Computed values

Formula  Symmetry  Case  Functional  Remark  Result
InGaZnO4  P2/m  Al on Zn's site next to a vacancy of In, with its cations ordered, on the In site with 6 O neighbours at a mean 2.19 Å, net spin 1 μB at charge -1 and 0 μB at charge -2  HSE06 + one-dimensional multiphonon theory  such values missed their lab check badly, and real capture can be far faster  direct MPE electron capture cross section at 300 K (initial charge -1) 4e-18 cm²; direct MPE electron capture cross section at 150 K (initial charge -1) 8.1e-19 cm²; direct MPE electron capture cross section at 450 K (initial charge -1) 8.5e-18 cm²; electron capture coefficient C_n at 300 K by direct multiphonon capture, initial charge state -1 9.4e-11 cm³/s; apparent activation energy for thermally activated electron capture, from σ_n(T) near 300 K, capture at charge -1 0.05 eV
wurtzite gallium nitride  #186  Mn–Sn defect pair (Mn_Ga–Sn_Ga), total spin moment of 4 μB in the +1 charge state and 5 μB in the 0 charge state  HSE06 + one-dimensional multiphonon theory  other routes probably dominate; such values missed their lab check badly, and real capture can be far faster  direct MPE electron capture cross section at 300 K (initial charge +1) 1.8e-19 cm²; direct MPE electron capture cross section at 150 K (initial charge +1) 1e-19 cm²; direct MPE electron capture cross section at 450 K (initial charge +1) 5.5e-19 cm²; electron capture coefficient C_n at 300 K by direct multiphonon capture, initial charge state +1 4.8e-12 cm³/s; apparent activation energy for thermally activated electron capture, from σ_n(T) near 300 K, capture at charge +1 0.05 eV
4H-silicon carbide  -  P–Ti defect pair (P_C–Ti_Si), on the quasi-cubic site of C and the quasi-cubic site of Si, net spin 0 μB at charge +1 and 1 μB at charge 0  HSE06 + one-dimensional multiphonon theory  from an extrapolated curve; depends on where the coupling is taken; such values missed their lab check badly, and real capture can be far faster  direct MPE electron capture cross section at 300 K (initial charge +1) 1.1e-14 cm²; direct MPE electron capture cross section at 150 K (initial charge +1) 1.9e-14 cm²; direct MPE electron capture cross section at 450 K (initial charge +1) 1e-14 cm²; electron capture coefficient C_n at 300 K by direct multiphonon capture, initial charge state +1 2.2e-07 cm³/s; apparent activation energy for thermally activated electron capture, from σ_n(T) near 300 K, capture at charge +1 -0.01 eV
zinc-blende gallium arsenide  -  S–H defect pair (S_As–Hᵢ), overall spin moment 0 μB when the defect charge is +2, 1 μB when it is +1, metastable arrangement when it is +1  r2SCAN + one-dimensional multiphonon theory with HSE06 coupling  one charge is never the lowest (negative U); the pair isn't bound at some charges; from an extrapolated curve; such values missed their lab check badly, and real capture can be far faster  direct MPE electron capture cross section at 300 K (initial charge +2) 2.8e-13 cm²
zinc-blende SiGe  -  Zn substitutional on Si, ordered compound, not a random alloy, M_tot(q = -1) = 1 μB, M_tot(q = -2) = 0 μB  HISS + one-dimensional multiphonon theory with HSE06 coupling  from an extrapolated curve; other routes probably dominate; such values missed their lab check badly, and real capture can be far faster  direct MPE hole capture cross section at 300 K (initial charge -2) 7.5e-16 cm²
A-lanthanum oxide  -  Sr substitutional on La, total spin moment of 1 μB in the 0 charge state and 0 μB in the -1 charge state  DD-r2SCAN + one-dimensional multiphonon theory with HSE06 coupling  the same atoms are lower as another defect; the host also self-traps holes; from an extrapolated curve; other routes probably dominate; such values missed their lab check badly, and real capture can be far faster  direct MPE hole capture cross section at 300 K (initial charge -1) 1.4e-14 cm²
diamond cubic silicon  -  substitutional Au neighboring vanadium in an interstitial position, total spin moment of 2 μB in the +2 charge state and 1 μB in the +1 charge state  HSE06 + one-dimensional multiphonon theory  may be a broken-symmetry spin state; such values missed their lab check badly, and real capture can be far faster  direct MPE hole capture cross section at 300 K (initial charge +1) 5e-16 cm²; direct MPE hole capture cross section at 150 K (initial charge +1) 2.8e-16 cm²; direct MPE hole capture cross section at 450 K (initial charge +1) 5.9e-16 cm²; hole capture coefficient C_p at 300 K by direct multiphonon capture, initial charge state +1 7.8e-09 cm³/s; activation energy of the hole capture cross section near 300 K for charge state +1 0.01 eV
β-gallium oxide  -  Zn substitutional on Ga, gallium site having 4 oxygen neighbours, mean distance 1.84 Å, excess of spin-up over spin-down worth 2 μB at charge +1 and 1 μB at charge 0, charge 0 relaxed to a metastable form  r2SCAN + one-dimensional multiphonon theory with HSE06 coupling  one charge would lose its carrier to a band; the host also self-traps holes; from an extrapolated curve; such values missed their lab check badly, and real capture can be far faster  direct MPE hole capture cross section at 300 K (initial charge 0) 3.6e-18 cm²